1. LaRh (P21/m): GGA-PBEsol cell volume per atom 23 Å^3/atom
2. hexagonal PdNi5 (P-6m2): GGA-PBEsol cell volume per atom 11 Å^3/atom